Calculated properties

compound & space group & system & theory & remark & result & expt. \\
\hline
GeSiY & Cmcm, orthorhombic & - & r2SCAN & - & ΔE$_f$ -0.60 eV per atom & - \\
TaMo3 & P4/nmm & (118) surface & r2SCAN & - & work function 3.97 eV & - \\
BaBiIn$_2$ & Cmcm, orthorhombic & - & r²SCAN+rVV10 & - & mean atomic volume 33.9 Å³ per atom & - \\
LiTaCoIn & F-43m & - & r²SCAN+rVV10 & - & modulus of rigidity 88 GPa; Young modulus 222 GPa & - \\
B$_4$HfMn & Cmmm, orthorhombic & (131)-oriented surface & r2SCAN & - & work function 4.49 eV & - \\
Gd$_8$O$_{48}$Sc$_8$TeW$_7$ & P1, triclinic & - & HSE06 & - & computed VBM–CBM gap 3.92 eV & - \\
N$_3$Tb$_4$Y & R$\bar{3}$m, rhombohedral & - & r2SCAN & - & volumetric mass density 8.09 g cm⁻³; formation energy with respect to competing phases 46 meV per atom; Fermi-level density of states 0.35 per eV per atom & - \\
Mg3CdS4 & Pm-3m & - & HSE06 & - & mean atomic volume 18.4 Å³ per atom & - \\
CdHg$_3$Li$_8$Mg$_4$P$_8$ & P$\bar{4}$, tetragonal & - & r2SCAN & - & ΔE$_f$ -0.65 eV per atom & - \\
ordered In$_{0.5}$Ga$_{0.5}$As & I$\bar{4}$2d, tetragonal & (102)-oriented surface & r²SCAN+rVV10 & - & surface energy σ 0.76 J m-2 & - \\
Al$_5$LiS$_8$ & F$\bar{4}$3m, cubic & - & r2SCAN & - & magnetic moment 0.00 μB per atom & - \\
Cd2AsBr & I-42d & - & HSE06+D3 & - & computed minimum direct band gap 1.48 eV; computed band gap in the presence of spin-orbit coupling 1.38 eV; volumetric mass density 5.26 g cm⁻³; formation energy with respect to competing phases 62 meV per atom & - \\
Al$_4$MgP$_6$Si & I2$_1$2$_1$2$_1$, orthorhombic & - & r2SCAN & - & mean atomic volume 20.6 Å³ per atom & - \\
LiBiI4 & P2/m & - & r²SCAN+D4 & without LO-TO splitting & top zone-centre optical mode 218 cm^-1 & - \\
HV$_2$ & P4$_2$/mnm, tetragonal & - & r²SCANh & - & computed VBM–CBM gap 0.00 eV & VH0.5 (alloy): band gap = 0 eV (a metal, no gap) \\
Ac2PdHg & Fm-3m & - & r2SCAN & - & magnetic moment 0.00 μB per atom & - \\
Ca$_4$PbTe$_5$ & R$\bar{3}$m, rhombohedral & (0001)-oriented surface & r²SCAN+rVV10 & - & surface energy σ 0.52 J m-2 & - \\
MoSi$_3$Tc$_4$ & Cmcm, orthorhombic & - & r2SCAN & - & ΔE$_f$ -0.40 eV per atom & - \\
GaN$_3$Sc$_2$ & Cmc2$_1$, orthorhombic & (310)-oriented surface & r2SCAN & - & surface energy σ 1.57 J m-2 & - \\
OsSi$_3$Y & I4mm, tetragonal & - & PBEsol & - & volumetric mass density 7.12 g cm⁻³; formation energy with respect to competing phases 40 meV per atom; Fermi-level density of states 0.37 per eV per atom & - \\
Al$_2$Co$_4$HfMn & P4/mmm, tetragonal & (111)-oriented surface & r2SCAN & - & work function 4.23 eV & - \\
Ge$_2$NaSr$_2$ & P4/mbm, tetragonal & spin-orbit: if heavy & r2SCAN & - & 300 K resistivity of 8-nm-wide square nanowires from r2SCAN, corrected for spin-orbit interaction where applicable 32.8 μΩ cm & - \\
BCsHgSe$_3$ & Cmcm, orthorhombic & - & HSEsol & - & computed minimum direct band gap 2.08 eV; computed band gap in the presence of spin-orbit coupling 1.91 eV; volumetric mass density 4.69 g cm⁻³; formation energy with respect to competing phases 96 meV per atom & - \\
Pd3As2Se & P63/mmc & - & r2SCAN & - & volumetric mass density 8.52 g cm⁻³; formation energy with respect to competing phases 75 meV per atom; cohesive energy 3.73 eV per atom; Fermi-level density of states 0.61 per eV per atom & - \\
Ba3As & C2/m & - & r²SCAN+rVV10 & - & volumetric mass density 3.68 g cm⁻³; formation energy with respect to competing phases 57 meV per atom; cohesive energy 3.24 eV per atom; Fermi-level density of states 0.28 per eV per atom & - \\
ordered Mg$_{0.5}$Zn$_{0.5}$As & P2$_1$/c, monoclinic & - & r²SCAN+rVV10 & - & magnetic moment 0.00 μB per atom & - \\
Ga$_2$Ge$_2$SeTe & R3m, rhombohedral & - & r²SCAN+D4 with independent particles and HSE06's gap & - & polarization anisotropy of the absorption onset 0.45 eV; maximum theoretical power conversion efficiency (PCE) of a solar absorber layer 500 nm thick 25.7 %; independent-particle electronic dielectric constant 10.02; α(589 nm) 5.59 per μm & - \\
TaMoCN & P3m1 & - & r2SCAN & - & volumetric mass density 11.85 g cm⁻³; cohesive energy 7.18 eV per atom; Fermi-level density of states 0.111 per eV per atom & - \\
Ag$_2$BaBr$_2$O$_2$ & I4/mmm, tetragonal & - & r²SCAN+rVV10 & - & mean atomic volume 20.8 Å³ per atom & - \\
TlGaO2 & R32 & - & HSE06 & - & computed minimum direct band gap 3.36 eV & - \\
sulvanite Cu3NbTe4 & P-43m & - & r²SCANh & - & computed minimum direct band gap 2.09 eV; volumetric mass density 6.19 g cm⁻³; formation energy with respect to competing phases -105 meV per atom & - \\
KO$_3$Ru & Pm$\bar{3}$m, cubic & - & r2SCAN & - & ΔE$_f$ -1.36 eV per atom & - \\